Relaxed structures from a DFT study of these cases:
- a Si vacancy with added H near the interface of pseudomorphic Si0.5Ge0.5 on Si(001)
- a Si vacancy near the interface of pseudomorphic Si0.5Ge0.5 on Si(001)

They can include metastable forms and reference structures, such as a clean host or a free molecule. Learned potentials proposed many of the starting structures, and made any amorphous part.

A periodic cell (Ge60HSi179, charge -3), relaxed in r2SCAN:
240
Lattice="12.174 0 0 0 12.174 0 0 0 33.1968" pbc="T T T"
Ge 7.923 0.602 0.689
Si 11.602 1.826 0.671
Si 3.054 3.03 0.729
Si 6.685 4.271 0.674
Ge 10.356 5.478 0.665
Ge 1.843 6.678 0.717
Si 5.476 7.973 0.691
Ge 9.129 9.17 0.701
Ge 0.641 10.319 0.699
Si 4.279 11.581 0.727
Ge 0.029 0.027 2.114
Si 3.654 1.213 2.115
Ge 7.254 2.454 2.111
Ge 11 3.632 2.102
Si 2.416 4.82 2.116
Ge 6.077 6.112 2.056
Ge 9.789 7.321 2.132
Si 1.232 8.503 2.13
Si 4.896 9.768 2.101
Si 8.484 10.965 2.129
Si 1.864 0.619 3.522
Si 5.445 1.795 3.521
Ge 9.127 3.047 3.527
Si 0.627 4.262 3.526
Ge 4.228 5.48 3.506
Ge 7.9 6.733 3.531
Si 11.637 7.883 3.524
Ge 3.058 9.155 3.518
Si 6.684 10.367 3.515
Ge 10.321 11.562 3.512
Si 6.073 -0.001 4.907
Ge 1.216 2.429 4.949
Si 0.016 6.065 4.894
Si 3.639 7.306 4.91
Si 7.28 8.565 4.903
Ge 10.986 9.701 4.911
Si 2.459 11.006 4.915
Ge 9.718 1.213 4.997
Ge 4.855 3.619 4.951
Ge 8.488 4.874 4.974
Si 7.841 0.617 6.335
Ge 1.835 6.659 6.323
Ge 5.465 7.905 6.3
Ge 9.114 9.089 6.332
Ge 0.636 10.417 6.343
Si 4.259 11.599 6.288
Si 11.567 1.817 6.385
Si 3.027 3.057 6.374
Si 6.674 4.222 6.366
Ge 10.385 5.479 6.359
Si 7.248 2.413 7.725
Si 10.975 3.622 7.739
Ge 4.836 9.776 7.712
Ge 8.535 10.986 7.733
Si 12.166 0.035 7.794
Ge 3.641 1.214 7.757
Si 2.448 4.846 7.763
Ge 6.063 6.051 7.769
Si 9.702 7.277 7.772
Ge 1.185 8.517 7.752
Ge 9.11 3.013 9.091
Si 7.903 6.691 9.139
Si 1.801 0.614 9.174
Si 5.47 1.862 9.157
Ge 0.612 4.232 9.175
Si 4.225 5.442 9.172
Ge 11.507 7.896 9.201
Ge 3.017 9.149 9.194
Ge 6.684 10.366 9.162
Si 10.365 11.545 9.151
Ge 8.492 4.864 10.535
Ge 6.086 0.058 10.591
Ge 9.711 1.175 10.564
Si 1.239 2.401 10.589
Si 4.819 3.635 10.553
Si 0.007 6.065 10.584
Ge 3.629 7.26 10.607
Ge 7.29 8.493 10.582
Si 10.891 9.749 10.567
Si 2.379 10.992 10.555
Si 7.912 0.61 12.028
Ge 11.572 1.795 11.989
Si 3.034 3.03 11.967
Ge 6.65 4.214 11.982
Ge 10.344 5.474 11.973
Si 1.783 6.636 11.996
Si 5.466 7.881 11.989
Si 9.101 9.18 11.976
Ge 0.556 10.36 11.956
Ge 4.194 11.595 11.97
Si 3.631 1.246 13.376
Si 7.31 2.409 13.403
Ge 10.914 3.623 13.447
Si 2.402 4.825 13.364
Ge 6.038 6.075 13.432
Ge 9.666 7.335 13.381
Ge 1.162 8.483 13.379
Ge 4.864 9.721 13.363
Si 8.527 10.97 13.382
Si 12.11 12.141 13.412
Ge 1.79 0.611 14.743
Ge 5.47 1.805 14.809
Si 9.064 3.015 14.837
Si 0.61 4.253 14.768
Si 4.183 5.421 14.787
Si 7.889 6.669 14.815
Ge 3.028 9.071 14.805
Ge 6.708 10.368 14.805
Si 10.31 11.544 14.802
Ge 11.476 7.964 14.863
Ge 1.188 2.448 16.21
Si 4.848 3.658 16.19
Si 8.495 4.855 16.174
Ge 12.158 6.053 16.189
Si 3.614 7.215 16.175
Ge 7.311 8.496 16.241
Ge 2.382 10.949 16.203
Ge 9.635 1.152 16.255
Si 10.824 9.787 16.281
Si 6.08 12.162 16.253
Si 6.682 4.258 17.549
Si 5.414 7.84 17.528
Si 11.516 1.806 17.591
Si 3.06 3.04 17.582
Si 10.31 5.443 17.56
Si 1.816 6.683 17.578
Si 0.521 10.349 17.581
Si 4.231 11.575 17.562
Si 7.834 0.449 17.759
Si 9.031 9.213 17.757
Si 4.719 9.664 18.819
Si 3.66 1.219 18.95
Si 7.276 2.426 18.915
Si 10.932 3.639 18.937
Si 2.438 4.865 18.935
Si 6.094 6.076 18.93
Si 9.725 7.279 18.908
Si 1.155 8.508 18.912
Si 12.106 12.16 18.959
Si 8.187 10.821 19.423
H 5.866 9.98 19.709
Si 1.803 0.607 20.275
Si 5.491 1.833 20.323
Si 9.115 3.018 20.289
Si 0.604 4.257 20.279
Si 4.264 5.493 20.286
Si 7.926 6.697 20.295
Si 11.536 7.897 20.286
Si 2.97 9.124 20.259
Si 10.27 11.535 20.33
Si 7.452 8.715 21.393
Si 6.284 12.088 21.408
Si 1.236 2.442 21.639
Si 4.885 3.676 21.637
Si 8.539 4.863 21.628
Si 0.028 6.091 21.64
Si 3.694 7.345 21.618
Si 2.49 10.979 21.628
Si 9.762 1.22 21.671
Si 11.005 9.745 21.661
Si 5.619 8.023 22.827
Si 4.421 11.595 22.853
Si 7.897 0.629 22.963
Si 11.593 1.843 23.003
Si 3.071 3.053 22.99
Si 6.718 4.28 22.994
Si 10.368 5.485 22.991
Si 1.871 6.713 22.986
Si 9.155 9.124 22.966
Si 0.671 10.361 22.991
Si 3.714 1.193 24.285
Si 7.333 2.445 24.346
Si 2.468 4.884 24.346
Si 6.126 6.172 24.264
Si 9.772 7.321 24.346
Si 4.932 9.769 24.263
Si 8.55 10.973 24.311
Si 0.035 0.008 24.351
Si 10.985 3.669 24.359
Si 1.257 8.533 24.352
Si 1.883 0.622 25.678
Si 5.502 1.836 25.687
Si 9.155 3.057 25.713
Si 0.642 4.283 25.71
Si 4.314 5.522 25.667
Si 7.936 6.713 25.686
Si 11.599 7.924 25.71
Si 3.112 9.152 25.66
Si 6.728 10.362 25.675
Si 10.368 11.573 25.692
Si 6.115 0.008 27.047
Si 1.256 2.444 27.049
Si 4.903 3.675 27.037
Si 3.686 7.327 27.043
Si 2.479 10.966 27.036
Si 9.77 1.224 27.064
Si 8.543 4.888 27.059
Si 0.033 6.104 27.074
Si 7.328 8.538 27.051
Si 10.981 9.753 27.062
Si 7.935 0.616 28.418
Si 11.601 1.838 28.416
Si 3.079 3.067 28.407
Si 6.72 4.266 28.422
Si 10.37 5.494 28.423
Si 1.865 6.719 28.422
Si 5.505 7.921 28.414
Si 9.15 9.144 28.422
Si 0.648 10.365 28.404
Si 4.291 11.577 28.413
Si 0.04 0.013 29.779
Si 3.676 1.233 29.773
Si 7.32 2.435 29.787
Si 10.979 3.66 29.783
Si 2.467 4.887 29.782
Si 6.101 6.09 29.781
Si 9.75 7.314 29.788
Si 1.243 8.546 29.781
Si 4.889 9.745 29.773
Si 8.54 10.969 29.787
Si 9.15 3.046 31.145
Si 0.639 4.267 31.14
Si 7.918 6.703 31.149
Si 11.583 7.932 31.135
Si 3.07 9.144 31.149
Si 6.704 10.358 31.143
Si 10.38 11.582 31.134
Si 1.86 0.62 31.156
Si 5.487 1.835 31.154
Si 4.282 5.487 31.163
Si 9.783 1.226 32.507
Si 1.25 2.445 32.52
Si 4.861 3.651 32.533
Si 8.498 4.859 32.498
Si 0.02 6.099 32.476
Si 3.683 7.325 32.517
Si 7.291 8.529 32.507
Si 10.972 9.755 32.488
Si 2.488 10.968 32.52
Si 6.069 12.171 32.508

A periodic cell (Ge60HSi179, charge -3), relaxed in r2SCAN:
240
Lattice="12.174 0 0 0 12.174 0 0 0 33.1968" pbc="T T T"
Ge 7.897 0.594 0.692
Si 11.578 1.817 0.674
Si 3.031 3.022 0.729
Si 6.661 4.264 0.675
Ge 10.331 5.47 0.668
Ge 1.819 6.669 0.715
Si 5.451 7.966 0.69
Ge 9.105 9.162 0.704
Ge 0.615 10.308 0.701
Si 4.255 11.572 0.726
Ge 0.017 0.021 2.116
Si 3.645 1.209 2.115
Ge 7.244 2.453 2.114
Ge 10.99 3.628 2.102
Si 2.404 4.817 2.115
Ge 6.066 6.11 2.057
Ge 9.779 7.317 2.135
Si 1.221 8.497 2.129
Si 4.885 9.765 2.101
Si 8.474 10.962 2.131
Si 1.858 0.616 3.519
Si 5.439 1.792 3.522
Ge 9.123 3.042 3.528
Si 0.62 4.259 3.526
Ge 4.221 5.477 3.504
Ge 7.893 6.73 3.533
Si 11.631 7.88 3.525
Ge 3.051 9.151 3.516
Si 6.678 10.364 3.516
Ge 10.313 11.558 3.515
Si 6.083 0.001 4.907
Ge 4.861 3.621 4.948
Si 0.022 6.066 4.896
Si 3.647 7.307 4.908
Si 7.286 8.567 4.902
Ge 10.994 9.704 4.914
Si 2.466 11.008 4.912
Ge 9.726 1.214 5.001
Ge 1.223 2.43 4.95
Ge 8.497 4.874 4.973
Si 7.853 0.617 6.34
Ge 1.846 6.662 6.32
Ge 5.476 7.905 6.298
Ge 9.123 9.093 6.333
Ge 0.648 10.424 6.344
Si 4.27 11.6 6.285
Si 11.579 1.82 6.388
Si 3.038 3.058 6.373
Si 6.687 4.22 6.362
Ge 10.395 5.481 6.361
Si 7.269 2.418 7.728
Si 10.997 3.631 7.741
Ge 1.211 8.528 7.746
Ge 4.861 9.783 7.71
Ge 8.562 10.991 7.739
Si 0.018 0.044 7.799
Ge 3.667 1.22 7.754
Si 2.469 4.852 7.759
Ge 6.091 6.054 7.764
Si 9.725 7.284 7.771
Ge 9.136 3.019 9.093
Si 7.93 6.694 9.139
Si 1.834 0.628 9.176
Si 5.495 1.866 9.159
Ge 0.638 4.243 9.175
Si 4.256 5.445 9.162
Ge 11.537 7.911 9.191
Ge 3.046 9.157 9.189
Ge 6.71 10.371 9.163
Si 10.396 11.552 9.159
Ge 8.525 4.873 10.537
Ge 6.125 0.065 10.592
Ge 9.757 1.189 10.571
Si 1.285 2.424 10.594
Si 4.848 3.643 10.55
Si 0.052 6.09 10.576
Ge 3.681 7.269 10.591
Ge 7.327 8.502 10.58
Si 10.937 9.758 10.575
Si 2.424 11.004 10.55
Si 7.955 0.621 12.027
Ge 11.629 1.808 11.995
Si 3.073 3.057 11.984
Ge 6.677 4.223 11.979
Ge 10.387 5.504 11.957
Si 1.845 6.647 11.98
Si 5.507 7.891 11.988
Si 9.142 9.189 11.974
Ge 0.615 10.367 11.958
Ge 4.236 11.604 11.972
Si 3.668 1.26 13.374
Si 7.345 2.419 13.399
Ge 10.984 3.67 13.416
Si 2.465 4.869 13.387
Ge 6.073 6.085 13.435
Ge 9.703 7.348 13.385
Ge 1.266 8.491 13.366
Ge 4.913 9.732 13.368
Si 8.581 10.982 13.376
Si 0.027 12.155 13.414
Ge 1.877 0.596 14.788
Ge 5.497 1.814 14.807
Si 9.123 3.082 14.777
Si 0.663 4.284 14.771
Si 4.237 5.483 14.841
Si 7.915 6.681 14.821
Ge 11.576 7.947 14.801
Ge 3.104 9.084 14.842
Ge 6.761 10.383 14.802
Si 10.388 11.561 14.767
Ge 9.758 1.241 16.148
Ge 1.248 2.473 16.193
Si 4.881 3.671 16.185
Si 8.526 4.87 16.181
Ge 0.037 6.078 16.207
Ge 7.316 8.501 16.242
Si 11.001 9.784 16.187
Si 6.092 12.163 16.247
Si 3.731 7.288 16.277
Ge 2.555 10.955 16.289
Si 7.926 0.635 17.546
Si 11.583 1.841 17.573
Si 3.096 3.052 17.581
Si 6.697 4.268 17.551
Si 10.337 5.466 17.568
Si 1.878 6.711 17.598
Si 9.21 9.132 17.553
Si 0.637 10.356 17.581
Si 5.488 8.008 17.72
Si 4.411 11.485 17.753
Si 8.663 11.005 18.841
Si 0.052 0.023 18.924
Si 3.704 1.227 18.934
Si 7.289 2.438 18.925
Si 10.949 3.649 18.932
Si 2.456 4.868 18.942
Si 6.103 6.084 18.924
Si 9.747 7.297 18.933
Si 1.267 8.54 18.951
Si 5.178 9.81 19.351
H 7.541 10.628 19.738
Si 1.866 0.621 20.284
Si 5.485 1.825 20.33
Si 9.123 3.027 20.28
Si 0.609 4.26 20.279
Si 4.267 5.502 20.3
Si 7.902 6.702 20.306
Si 11.587 7.909 20.278
Si 3.102 9.17 20.312
Si 10.412 11.586 20.27
Si 7.109 8.617 21.402
Si 5.993 11.987 21.425
Si 9.691 1.188 21.634
Si 1.196 2.429 21.639
Si 4.857 3.667 21.638
Si 8.506 4.856 21.624
Si 12.157 6.078 21.643
Si 10.905 9.723 21.625
Si 3.62 7.313 21.66
Si 2.402 10.959 21.665
Si 7.777 0.533 22.867
Si 8.972 9.117 22.853
Si 11.525 1.819 22.986
Si 3.026 3.042 22.994
Si 6.68 4.26 22.996
Si 10.317 5.476 22.988
Si 1.799 6.687 23.004
Si 5.488 7.906 22.951
Si 0.555 10.344 22.989
Si 4.258 11.592 22.963
Si 3.621 1.206 24.349
Si 7.278 2.378 24.286
Si 10.927 3.649 24.348
Si 6.059 6.094 24.341
Si 9.677 7.339 24.285
Si 4.844 9.736 24.306
Si 8.465 10.94 24.274
Si 2.41 4.861 24.358
Si 1.181 8.522 24.35
Si 12.135 12.171 24.353
Si 1.793 0.613 25.708
Si 5.459 1.819 25.687
Si 9.088 3.018 25.682
Si 0.578 4.257 25.71
Si 4.242 5.473 25.71
Si 7.891 6.696 25.689
Si 11.509 7.913 25.681
Si 3.026 9.132 25.686
Si 6.665 10.338 25.676
Si 10.284 11.552 25.669
Si 8.495 4.859 27.044
Si 10.916 9.74 27.048
Si 6.064 12.163 27.047
Si 9.707 1.202 27.053
Si 1.185 2.434 27.072
Si 4.852 3.639 27.061
Si 12.138 6.093 27.056
Si 3.622 7.305 27.056
Si 7.276 8.52 27.052
Si 2.411 10.954 27.053
Si 7.882 0.602 28.419
Si 11.534 1.818 28.424
Si 3.024 3.038 28.422
Si 6.676 4.255 28.423
Si 10.317 5.469 28.415
Si 1.798 6.697 28.42
Si 5.452 7.906 28.415
Si 9.098 9.129 28.422
Si 0.58 10.349 28.406
Si 4.239 11.561 28.415
Si 3.632 1.212 29.785
Si 7.28 2.425 29.79
Si 10.933 3.647 29.785
Si 2.421 4.872 29.783
Si 6.061 6.081 29.782
Si 9.707 7.297 29.781
Si 1.194 8.531 29.779
Si 4.848 9.733 29.774
Si 8.499 10.958 29.788
Si 12.164 12.171 29.784
Si 0.6 4.249 31.141
Si 7.88 6.694 31.149
Si 11.541 7.914 31.133
Si 3.028 9.132 31.145
Si 6.667 10.347 31.143
Si 10.338 11.569 31.14
Si 1.818 0.6 31.161
Si 5.449 1.825 31.156
Si 9.111 3.035 31.15
Si 4.244 5.476 31.161
Si 9.754 1.219 32.512
Si 1.222 2.433 32.522
Si 4.834 3.645 32.533
Si 8.469 4.854 32.5
Si 12.165 6.087 32.477
Si 3.655 7.317 32.513
Si 7.264 8.522 32.508
Si 10.943 9.742 32.489
Si 2.459 10.955 32.522
Si 6.043 12.164 32.508

A periodic cell (Ge60HSi179, charge -2, net moment 1 μB), relaxed in r2SCAN:
240
Lattice="12.174 0 0 0 12.174 0 0 0 33.1968" pbc="T T T"
Ge 7.917 0.596 0.692
Si 11.597 1.819 0.677
Si 3.051 3.024 0.732
Si 6.684 4.264 0.675
Ge 10.352 5.472 0.667
Ge 1.84 6.672 0.717
Si 5.472 7.965 0.691
Ge 9.124 9.163 0.703
Ge 0.635 10.311 0.703
Si 4.274 11.573 0.729
Ge 0.028 0.021 2.115
Si 3.655 1.208 2.116
Ge 7.255 2.452 2.113
Ge 10.999 3.629 2.103
Si 2.417 4.818 2.116
Ge 6.078 6.108 2.057
Ge 9.788 7.316 2.132
Si 1.231 8.496 2.129
Si 4.895 9.762 2.101
Si 8.483 10.961 2.129
Si 1.864 0.616 3.52
Si 5.446 1.794 3.523
Ge 9.128 3.044 3.527
Si 0.627 4.26 3.526
Ge 4.231 5.478 3.505
Ge 7.9 6.731 3.532
Si 11.636 7.88 3.523
Ge 3.058 9.15 3.515
Si 6.683 10.364 3.516
Ge 10.319 11.558 3.513
Si 6.077 -0.001 4.907
Ge 1.22 2.429 4.949
Si 0.02 6.066 4.896
Si 3.644 7.306 4.909
Si 7.282 8.564 4.903
Ge 10.989 9.701 4.912
Si 2.463 11.006 4.912
Ge 9.721 1.213 4.997
Ge 4.858 3.621 4.95
Ge 8.493 4.874 4.972
Si 7.844 0.62 6.335
Ge 1.839 6.663 6.322
Ge 5.468 7.907 6.3
Ge 9.116 9.093 6.33
Ge 0.64 10.42 6.34
Si 4.261 11.6 6.287
Si 11.57 1.819 6.382
Si 3.031 3.058 6.373
Si 6.679 4.224 6.363
Ge 10.388 5.48 6.357
Si 7.254 2.418 7.726
Si 10.982 3.628 7.737
Ge 1.195 8.526 7.748
Ge 4.843 9.78 7.712
Ge 8.539 10.99 7.732
Si 12.172 0.039 7.791
Ge 3.649 1.218 7.755
Si 2.454 4.851 7.759
Ge 6.072 6.055 7.765
Si 9.71 7.282 7.767
Ge 9.118 3.021 9.091
Si 7.911 6.697 9.136
Si 10.369 11.553 9.149
Si 1.808 0.62 9.17
Si 5.476 1.869 9.158
Ge 0.618 4.24 9.171
Si 4.232 5.449 9.166
Ge 11.515 7.907 9.191
Ge 3.024 9.156 9.193
Ge 6.689 10.373 9.162
Ge 8.504 4.876 10.533
Ge 6.094 0.066 10.589
Ge 9.721 1.185 10.561
Si 1.248 2.411 10.584
Si 4.825 3.645 10.551
Si 0.019 6.08 10.575
Ge 3.642 7.268 10.6
Ge 7.3 8.501 10.578
Si 10.901 9.758 10.564
Si 2.388 11.001 10.553
Si 7.92 0.622 12.023
Ge 11.583 1.806 11.985
Si 3.038 3.043 11.966
Ge 6.656 4.229 11.975
Ge 10.358 5.497 11.966
Si 1.796 6.647 11.988
Si 5.476 7.89 11.984
Si 9.11 9.191 11.972
Ge 0.567 10.369 11.952
Ge 4.202 11.606 11.968
Si 3.637 1.26 13.374
Si 7.318 2.427 13.394
Ge 10.935 3.652 13.427
Si 2.41 4.841 13.364
Ge 6.049 6.09 13.432
Ge 9.676 7.351 13.382
Ge 1.178 8.492 13.371
Ge 4.872 9.731 13.36
Si 8.538 10.984 13.377
Si 12.126 12.152 13.407
Ge 1.802 0.622 14.747
Ge 5.476 1.826 14.802
Si 9.082 3.058 14.805
Si 0.616 4.274 14.773
Si 4.191 5.437 14.786
Si 7.896 6.69 14.818
Ge 3.037 9.083 14.804
Ge 6.716 10.382 14.797
Si 10.326 11.56 14.792
Ge 11.494 7.978 14.853
Si 6.09 0.008 16.234
Ge 9.676 1.207 16.204
Ge 1.202 2.467 16.208
Si 4.858 3.676 16.19
Si 8.502 4.876 16.174
Ge 12.154 6.071 16.2
Si 3.62 7.228 16.178
Ge 7.309 8.515 16.241
Ge 2.403 10.959 16.207
Si 10.844 9.8 16.269
Si 5.414 7.857 17.537
Si 11.531 1.83 17.587
Si 3.071 3.051 17.582
Si 6.686 4.286 17.552
Si 10.297 5.478 17.578
Si 1.82 6.693 17.582
Si 0.538 10.359 17.582
Si 4.257 11.58 17.569
Si 7.879 0.541 17.668
Si 9.042 9.244 17.734
Si 4.743 9.677 18.844
Si 3.675 1.228 18.947
Si 7.285 2.452 18.906
Si 10.929 3.659 18.937
Si 2.441 4.872 18.938
Si 6.097 6.097 18.943
Si 9.692 7.316 18.936
Si 1.16 8.516 18.922
Si 12.13 0.004 18.953
Si 8.248 10.966 19.253
H 5.906 9.928 19.738
Si 1.822 0.608 20.274
Si 5.512 1.812 20.315
Si 9.115 3.031 20.292
Si 0.604 4.261 20.28
Si 4.267 5.488 20.291
Si 7.893 6.746 20.342
Si 11.529 7.904 20.288
Si 2.981 9.118 20.27
Si 10.286 11.556 20.297
Si 6.291 12.036 21.393
Si 7.322 8.729 21.478
Si 1.234 2.438 21.638
Si 4.888 3.658 21.634
Si 8.524 4.877 21.623
Si 0.013 6.091 21.643
Si 3.689 7.329 21.639
Si 2.477 10.968 21.633
Si 9.759 1.219 21.66
Si 10.956 9.744 21.653
Si 5.593 7.949 22.909
Si 4.419 11.56 22.852
Si 7.901 0.593 22.953
Si 11.587 1.835 23
Si 3.07 3.039 22.989
Si 6.713 4.264 22.998
Si 10.353 5.479 22.994
Si 1.857 6.699 22.988
Si 9.107 9.095 22.965
Si 0.637 10.35 22.982
Si 3.713 1.17 24.279
Si 7.325 2.418 24.333
Si 2.457 4.867 24.349
Si 6.098 6.116 24.318
Si 1.24 8.524 24.349
Si 4.913 9.741 24.284
Si 8.543 10.948 24.317
Si 0.022 12.171 24.349
Si 10.974 3.659 24.356
Si 9.763 7.315 24.352
Si 1.876 0.604 25.672
Si 5.495 1.817 25.686
Si 9.142 3.038 25.704
Si 0.63 4.267 25.711
Si 4.29 5.48 25.697
Si 7.928 6.693 25.696
Si 11.589 7.907 25.714
Si 3.089 9.14 25.671
Si 6.716 10.346 25.68
Si 10.357 11.559 25.695
Si 1.25 2.427 27.048
Si 3.672 7.31 27.048
Si 2.463 10.954 27.045
Si 9.759 1.211 27.065
Si 4.887 3.643 27.053
Si 8.536 4.868 27.063
Si 0.026 6.09 27.08
Si 7.32 8.522 27.054
Si 10.973 9.74 27.065
Si 6.105 12.166 27.051
Si 7.924 0.604 28.421
Si 11.594 1.823 28.416
Si 3.066 3.042 28.422
Si 6.71 4.25 28.424
Si 10.363 5.477 28.427
Si 1.855 6.703 28.43
Si 5.494 7.907 28.415
Si 9.141 9.131 28.424
Si 0.635 10.353 28.412
Si 4.279 11.564 28.417
Si 0.03 0.001 29.784
Si 3.665 1.214 29.785
Si 7.313 2.424 29.792
Si 10.978 3.647 29.785
Si 2.461 4.872 29.787
Si 6.094 6.078 29.782
Si 9.744 7.302 29.787
Si 1.235 8.533 29.785
Si 4.882 9.732 29.774
Si 8.532 10.958 29.789
Si 9.146 3.034 31.145
Si 0.635 4.255 31.145
Si 7.911 6.693 31.149
Si 11.575 7.92 31.137
Si 6.697 10.347 31.144
Si 10.37 11.572 31.138
Si 1.85 0.604 31.163
Si 5.479 1.825 31.158
Si 4.277 5.477 31.164
Si 3.063 9.134 31.15
Si 9.778 1.219 32.512
Si 1.247 2.435 32.526
Si 4.859 3.645 32.535
Si 8.497 4.851 32.498
Si 0.017 6.09 32.48
Si 3.679 7.317 32.517
Si 7.287 8.52 32.508
Si 10.966 9.746 32.493
Si 2.482 10.956 32.526
Si 6.066 12.162 32.51
